DFT results

| Compound | Symmetry | Case | Theory | Remark | Result |
|---|---|---|---|---|---|
| F-terminated α-Al₂O₃(0001) (15.3 F/nm²) | - | ligand transfer F* + BCl3 → Cl* + BFCl2, which hands Cl to a top Al atom (originally bonded to 3 O and 3 F; already with 2 Cl in place of as many F), 1.37 nm² cell | RPBE//r2SCAN+rVV10 | not checked against measurements; a state may be metastable | reaction energy ΔE = E(separated products) − E(separated reactants), lowest-energy surface structure found 1.05 eV |
| the gas-phase reaction Ge(NHMe)4 → GeH(NHMe)3 + HN=CH2 | - | - | transition-state theory on ωB97M(2)//PBE0-D3(BJ) | not checked against measurements | log10 of the first-order rate coefficient at the high-pressure limit, in s⁻¹, at 200 °C -21.9; log10 of the first-order rate coefficient at the high-pressure limit, in s⁻¹, at 300 °C -15.8; log10 of the first-order rate coefficient at the high-pressure limit, in s⁻¹, at 400 °C -11.5 |
| second transition state in the aqueous cleavage of the Si-O bond of Si(OH)3-OSiH3 (a cluster model of SiO2) by acid hydrolysis with H3O⁺ | - | 2 further explicit waters, etchant at 1 mol/L, associative path; at this point: Si-O breaks and H transfer | ωB97M-V/SMD//B3LYP-D4 | - | Wiberg bond order between the central Si and the leaving O 0.28; IAO charge on the central Si atom 1.91 e; intrinsic atomic orbital (IAO) charge of the departing oxygen -0.82 e |
| tetragonal copper dialuminide | I4/mcm, #140 | C bound to the Al vacancy | r2SCAN | not checked against measurements | log10 of the vacancy concentration per host atom required to trap 50% of the C at 100 °C -4.1; log10 of the vacancy concentration per host atom required to trap 50% of the C at 400 °C -2.7; log10 of the vacancy concentration per host atom required to trap 50% of the C at 800 °C -2.0 |
| cleavage of iodine from surface-bound SiF₂I₂, with SiF₂I and I both staying adsorbed, on CoSi₂(111) terminated by silicon | - | - | harmonic transition-state theory on RPBE//rev-vdW-DF2 | the reactant is unbound in this method, so this means little | base-10 logarithm of the forward reaction rate constant in s⁻¹ at 200 °C 5.6; base-10 logarithm of the forward reaction rate constant in s⁻¹ at 300 °C 6.8; base-10 logarithm of the forward reaction rate constant in s⁻¹ at 400 °C 7.7 |
| zinc-blende silicon carbide | - | Pd substitutional on Si | r2SCAN | the spin is unsure | m_loc(Pd), q = -1, PAW-sphere projection 0.92 μB |
| unsupported (100) nanosheet comprising 6 cationic layers of m-Hf₀.₅Zr₀.₅O₂ (P21/c) | - | Hf and Zr in alternate planes, with 2 × (O added as a peroxide) on each face per 27 Å² cell | HSE06 on r2SCAN+rVV10 geometries | not checked against measurements; the k-mesh can miss a band edge | χ (bulk CBM, two-surface average) 4.74 eV |
| Zr9Ni11 | I4/m | r2SCAN structure | r2SCAN with spin–orbit coupling + Boltzmann transport with a constant mean free path | the same calculation in r2SCAN missed its lab check | ordinary low-field Hall coefficient R_H for B ∥ a at 295 K (negative for electrons) 3.83 ×10⁻¹⁰ m³/C; ordinary Hall resistivity per unit field ρ_H/B at 295 K for weak B along c (negative for electron-like conduction) 7.56 ×10⁻¹⁰ m³/C; orientation-averaged normal Hall coefficient at 295 K (low field, negative for n-type conduction) 5.08 ×10⁻¹⁰ m³/C |
| one Fe atom on free-standing pristine monolayer 1T-SnS2 | - | - | HSE06+rVV10 on r2SCAN+rVV10 geometries | the same calculation in r2SCAN+rVV10 missed its lab check | E_bind at the most favourable binding site, free-atom reference, positive when bound 2.98 eV; energy at the penetration transition state, referenced to the free atom -0.52 eV |
| clean Ru(0001) surface | - | reaction [CH3S]* + Hf(NMe2)4 → NMe2* + [CH3S]Hf(NMe2)3 (Hf(NMe2)4 = tetrakis(dimethylamido)hafnium) at a full inhibitor layer of methanethiol (bound by MeSH → CH3S* + ½ H2; 6.3 per nm²), less one molecule per cell,, 1.57 nm² cell | rev-vdW-DF2//r2SCAN+rVV10 | not checked against measurements | reaction energy including product desorption, relative to the separated reactants 1.57 eV |
| Hf₀.₅Zr₀.₅O₂ in the tetragonal P42/nmc phase with 6.25% silicon substitution on the cation sublattice | - | clamped to the polar phase's (111) plane at -1% biaxial strain, in its own lowest orientation, one quasi-random Hf15Zr15Si2O64 cell | r2SCAN | not checked against measurements; the tetragonal cell is distorted, and is tetragonal only on average | shortest lattice parameter of the pseudocubic cell 5.070 angstrom; median of the three pseudocubic lattice parameters 5.096 angstrom; longest pseudocubic lattice constant 5.236 angstrom |
| cubic nickel monoaluminide | Pm3̄m, #221 | unsupported (100) film with a thickness of 1.29 nm, made, 9 atomic layers, both faces Al-terminated, with 6.1 N atoms/nm² adsorbed in an ordered layer on the top face | RPBE on rescaled r2SCAN geometries | - | density of states at the Fermi energy per conductor atom 0.522 states/(eV atom) |